the gas-phase dissociation SeCl(NEt2) → Se(NEt2) + Cl
functional: ωB97M-V//ωB97X-D3(BJ)
remark: not checked against measurements
bond dissociation energy at 0 K: 2.55 eV